(11-20) rhombohedral LaPtPdIn surface (R3m), 4.6 Å film by r2SCAN => mean distance to the nearest neighbour 2.781 Å, distance between the film's outermost nuclei 2.667 Å, shortest distance between two atoms 2.717 Å
(11-20) rhombohedral NiCuAl<sub>3</sub> surface (R3m), 4.2 Å film by r2SCAN => mean distance to the nearest neighbour 2.459 Å, distance between the film's outermost nuclei 2.891 Å, shortest distance between two atoms 2.373 Å
(001) monoclinic Pb<sub>2</sub>RuBiO<sub>6</sub> surface (P2<sub>1</sub>/c), 8.3 Å film by HSE06 (remark: not the ground state) => mean distance to the nearest neighbour 2.024 Å, distance between the film's outermost nuclei 7.573 Å, shortest distance between two atoms 1.764 Å
(010) monoclinic Ba<sub>4</sub>Bi<sub>2</sub>S surface (C2/m), 9.6 Å film by HSE06 => mean distance to the nearest neighbour 3.121 Å, distance between the film's outermost nuclei 7.401 Å, shortest distance between two atoms 2.923 Å
rhombohedral PtSe<sub>2</sub> (R-3m), sheet, 2 layers by HSE06+D3 => mean distance to the nearest neighbour 2.493 Å, height between the outermost atoms 8.453 Å, mean spacing of the layers 5.836 Å
(100) orthorhombic Zr<sub>3</sub>Fe surface (Cmcm), 8.1 Å film by r2SCAN => mean distance to the nearest neighbour 2.546 Å, distance between the film's outermost nuclei 6.560 Å, shortest distance between two atoms 2.403 Å
(100) monoclinic RbO<sub>2</sub>F<sub>2</sub> surface (C2/m), 6.7 Å film by PBEsol => mean distance to the nearest neighbour 1.797 Å, distance between the film's outermost nuclei 4.158 Å, shortest distance between two atoms 1.174 Å
(10-11) rhombohedral Cu<sub>6</sub>Al surface (R-3m), 11.2 Å film by r2SCAN => mean distance to the nearest neighbour 2.477 Å, distance between the film's outermost nuclei 10.36 Å, shortest distance between two atoms 2.440 Å